Simulation summary

Formula  Space group  Functional  Remark  Mixing energy relative to CoTa2O6 and CoNb2O6 in the C2/m structure [meV/atom]
CoTaNbO6  Cm  MACE-MPA-0 (machine-learned potential)  doubtful: the cell and its end members may not have kept one structure  -1.855